## ordered Ba0.5Sr0.5ZnSn(11-20) surface [P-3m1], slab thickness = 9.2 Å
DFT (r2SCAN) results
mean nearest-neighbour (NN) spacing: 2.887 Å
film thickness measured between the outermost atomic centers: 7.103 Å
shortest interatomic distance: 2.599 Å

## Pd5Ag [C2/m]
DFT (PBEsol) results
θD^el: 285.7 K

## LaFeIrSi2 [I-4m2]
PBEsol+DMFT results
max. long-lived d moment (PM state): 0.262 μ_B
largest instantaneous d-shell moment m_inst: 1.725 μ_B
effective mass enhancement: 1.227

## V3Mo3Al(0 0 1) surface [P-1], slab thickness = 11.4 Å
DFT (PBEsol) results
E_vac − EF: 4.41 eV

## TlInSe, (100) film, about 11 Å thick (on the ordered crystal's own axes), with Ag for the outermost Tl
DFT (r2SCAN) results
electron affinity χ: 3.74 eV

## CaCo2B2N [I4/mmm]
hybrid DFT (HSE06) results
near-Fermi-level density of states (DOS, window half-width ≈ 0.2 eV): 0.217 states/eV per atom
spin polarisation in the vicinity of the Fermi level: -19.38 %
max. atomic spin moment ms: 1.134 μ_B

## KCaSbI6 [P312]
EV93 results
remark: doubtful
hole effective mass (harmonic mean over directions): 6.285 m0

## HfPd4Te5Se5 [P3m1]
r²SCAN+rVV10 results
near-Fermi-level density of states (DOS, window half-width ≈ 0.4 eV): 0.397 states/eV per atom

## Y8Co3IrPd2 [Pm]
DFT (PBEsol) results
E_form: -0.41 eV per atom

## TaFePt2 [P4/mmm], substitutional Mo on the Fe site (Mo_Fe), sublattice concentration 1/8
DFT (PBEsol) results
near-Fermi-level density of states (DOS, window half-width ≈ 0.4 eV): 0.624 states/eV per atom
spin polarisation in the vicinity of the Fermi level: -45.89 %
total magnetization of the cell: 9.11 μ_B
max. atomic spin moment ms: 1.806 μ_B

## TiNbCSn [P-3m1]
DFT (r2SCAN) results
near-Fermi-level density of states (DOS, window half-width ≈ 0.4 eV): 0.485 states/eV per atom

## Mo2VSe6 [Cm], 2D sheet, 1L
BEEF-vdW results
max. atomic spin moment ms: 0.734 μ_B

## Cs2TeCl4Br2 [I4/mmm], (101) surface, 12.2 Å film
N12-SX results
ionisation energy: 6.26 eV

## TiCoAl2 [R-3m], (11-20) surface, 5.5 Å film
DFT (PBEsol) results
surface energy per unit area: 1.73 J m-2

## Ca3LaPd4 [P4/mmm], substitutional Ba on the La site (Ba_La), sublattice concentration 1/4
DFT (PBEsol) results
substitution energy: 0.80 eV

## RuAgO4 [C2/c], neutral He interstitial (He_i), 24-atom simulation cell
DFT (r2SCAN) results
near-Fermi-level density of states (DOS, window half-width ≈ 0.4 eV): 0.485 states/eV per atom